At the PBEsol level, the band of the O-H stretch of weakly hydrogen-bonded OH bonded to Si (the lower in wavenumber of 2 such; 3 modes per cell) at the reacting site before the step O-SiMe3* + WF6 → O-WF5* + SiMe3F (earlier: SiMe3(NMe2) binds at O-H and loses NMe2 as HNMe2) on α-cristobalite SiO2(101) with 4.9 single silanols per nm² (1.6 nm² cell) (remark: not checked against measurements) shows an integrated IR absorption intensity per cell, polarised along the surface normal of 39 km/mol. At the r2SCAN+rVV10 level, the band of the Ge-H stretch of GeH bonded to three Si (one mode per cell) at the reacting site after the step O-H* + MoO2Cl2 → O-MoO2Cl* + HCl on Si0.5Ge0.5(100), with OH on each dimer's Si and H on its Ge, on alternate sides of the row (1.2 nm² cell) (remark: not checked against measurements; one random arrangement of the alloy; the product may have lower forms) shows an integrated IR absorption intensity per cell, polarised along the surface normal of 13 km/mol. According to PBEsol, the band of the symmetric C-H stretch of CH2 bonded to C and Si (mixed with the symmetric C-H stretch of CH3 bonded to O; one mode per cell) at the reacting site after the step N-H* + Si(nPr)(OMe)3 → N-Si(nPr)(OMe)2* + MeOH on β-Si3N4(0001) with NH2 and NH coverages of 6.0 and 6.0 nm⁻² (1.5 nm² cell) (remark: not checked against measurements; the product may have lower forms) has an integrated IR absorption intensity per cell, polarised along the surface normal of 2.0 km/mol. According to PBEsol, the band of the bend of OH bonded to two Al (mixed with the rock of CH3 bonded to Si; the lower in wavenumber of 2 such; 3 modes per cell) at the reacting site before the step O-SiMe3* + ZnEt2 → O-ZnEt* + SiMe3Et (earlier: SiMe3(NMe2) binds at O-H and loses NMe2 as HNMe2) on hydroxyl-terminated α-Al2O3(0001) (15.3 μ-OH/nm²) (1.4 nm² cell) (remark: not checked against measurements; rough, from few k-points) has an in-plane infrared intensity Ix + Iy per cell of 520 km/mol. According to rev-vdW-DF2, the band of the rock of SiH2 bonded to Ge and Si (mixed with the motion of the slab's own bonds; one mode per cell) at the reacting site before the step SiH2* → SiH* + H* (bridging neighbouring atoms of two dimers in one row (Si and Ge)) on Si(001)-2×1 without spectator adsorbates (2.4 nm² cell) (remark: not checked against measurements) has an integrated IR absorption intensity per cell, polarised along the surface normal of 0.5 km/mol. At the rev-vdW-DF2 level, the band of the Si-Cl stretch of Cl bonded to Si (one mode per cell) at the reacting site before the step Cl* + H* → HCl(g) (at neighbouring atoms of two dimers in one row (Si-Cl and Si-H)) on otherwise clean Si0.25Ge0.75(001)-2×1 (2.5 nm² cell) (remark: not checked against measurements) shows an integrated IR absorption intensity per cell, polarised along the surface normal of 22 km/mol. According to PBEsol, the band of the rock of CH3 bonded to N (mixed with the antisymmetric N-C stretch of CH3 bonded to N; the 3rd highest in wavenumber of 4 such; 6 modes per cell) at the reacting site after the step C-H* + Hf(NMe2)4 → C-Hf(NMe2)3* + HNMe2 on diamond (111) face with all top-layer carbon atoms singly terminated by hydrogen (0.9 nm² cell) (remark: not checked against measurements; the product may have lower forms) has an integrated IR absorption intensity per cell, polarised along the surface normal of 0.4 km/mol. According to r2SCAN+rVV10, the band of the Mo-O stretch of OH bonded to Hf and Mo (one mode per cell) at the reacting site after the step O-MoF5* + H2O → O-MoF4(OH)* + HF (earlier: MoF6 binds at O-H and loses F as HF) on OH-covered monoclinic HfO2(-111) (2.3 terminal OH nm⁻², 2.3 bridging OH nm⁻²) (1.3 nm² cell) (remark: not checked against measurements; other bonds also changed, which the equation doesn't show; the product may have lower forms) has an integrated IR absorption intensity per cell, polarised along the surface normal of 3.9 km/mol. At the PBEsol level, the band of the Ru-O stretch of O bonded to four Ru (one mode per cell) at the reacting site after the step RuCp2 → Ru(C5H5)* + C5H5* on Ru(0001), with a quarter layer of O in hcp hollows (2×2) (1.0 nm² cell) (remark: not checked against measurements; the product may have lower forms) shows an integrated IR absorption intensity per cell, polarised along the surface normal of 0.0 km/mol. According to r2SCAN+rVV10, the band of the bend of CH bonded to two C and Ru (mixed with the C-C stretch of CH bonded to two C and Ru; the highest in wavenumber of 6 such; 2 modes per cell) at the reacting site after the step RuCp2 → Ru(C5H5)* + C5H5* on bare Ir(111) (1.0 nm² cell) (remark: not checked against measurements; the product may have lower forms) has an integrated IR absorption intensity per cell, polarised along the surface normal of 0.0 km/mol. According to r2SCAN+rVV10, the band of the rock of CH3 bonded to C (mixed with the rock of CH3 bonded to N; the higher in wavenumber of 2 such; 2 modes per cell) at the reacting site after the step N-H* + Hf(NEtMe)4 → N-Hf(NEtMe)3* + HNEtMe on AlN(10-10) with NH2 and H coadsorbed one per site on all first-layer Al and N atoms respectively (0.9 nm² cell) (remark: not checked against measurements; noisy force constants; the product may have lower forms) has an integrated IR absorption intensity per cell, polarised along the surface normal of 1.8 km/mol. At the PBEsol level, the band of the scissor of CH2 bonded to C and S (one mode per cell) at the reacting site after the step EtSH → SEt* + H* (EtSH dissociates at a bond to H) on Mo(110) with no preadsorbed species (1.1 nm² cell) (remark: not checked against measurements; the product may have lower forms) shows an integrated IR absorption intensity per cell, polarised along the surface normal of 1.0 km/mol. At the PBEsol level, the band of the antisymmetric W-F stretch of F bonded to W (mixed with the W-O stretch of OH bonded to Ga and W; the lower in wavenumber of 2 such; one mode per cell) at the reacting site before the step O-WF5* + H2O → O-WF4(OH)* + HF (earlier: WF6 binds at O-H and loses F as HF) on amorphous InGaZnO4 slab bearing 6.9 OH per square nanometer of surface (1.2 nm² cell) (remark: not checked against measurements; one small patch, and a learned potential made the glass; less sure, as it couples to atoms that were held) shows an integrated IR absorption intensity per cell, polarised along the surface normal of 5.2 km/mol. According to PBEsol, the band of the bend of OH bonded to Ge (mixed with the antisymmetric N-C stretch of CH3 bonded to N; rock of CH3 bonded to N; one mode per cell) at the reacting site after the step O-H* + Hf(NMe2)4 → O-Hf(NMe2)3* + HNMe2 on Ge(100)-(2×1) surface made up of H–Ge–Ge–OH dimers with all OH groups on one side of the row (1.3 nm² cell) (remark: not checked against measurements; another conformer than in r2SCAN+rVV10; the product may have lower forms) has an integrated IR absorption intensity per cell, polarised along the surface normal of 35 km/mol. At the rev-vdW-DF2 level, the band of the antisymmetric Si-C stretch of CH3 bonded to Si (mixed with the rock of CH3 bonded to Si; 2 modes per cell) at the reacting site after the step O-H* + SiMe3(NMe2) → O-SiMe3* + HNMe2 on hydroxylated wurtzite ZnO(0001) (5.6 bridging OH/nm²) (1.1 nm² cell) (remark: not checked against measurements; the slab has an unscreened polarization field; the product may have lower forms) shows an integrated IR absorption intensity per cell, polarised along the surface normal of 0.4 km/mol.